Computed values

GGA-PBEsol predicts that MgB2SiO6 (space group No. 148) has a static k value of 8.2.
GGA-PBEsol gives ordered Mg2Ta0.5Nb0.5N3 (space group No. 8) a static k value of 10.5.